r²SCAN predicts that YTlSnI6 (space group P312) has a hole conductivity effective mass (directional harmonic mean) of 2.434 m₀.